DFT results

## H|Ge1Si2|Cl at −1% strain with 5×10¹² holes per cm²
LDA (rigid bands) results
band gap change due to the Stark effect: 58 meV
CET: 1.81 nm

## Cl|Si3|CN at −1% strain with 6×10¹² electrons per cm²
LDA (charged gate) results
band gap change due to the Stark effect: 3 meV

## H|Ge1Si1|Cl at −1% strain with 8.5×10¹² holes per cm²
LDA (charged gate) results
band gap change due to the Stark effect: 3 meV

## F–Si3–CH₃ slab at a strain of +1.5% and a sheet hole concentration of 17×10¹² cm⁻²
LDA (charged gate) results
band gap change due to the Stark effect: 19 meV
Vg: -3.56 V
CET: 1.77 nm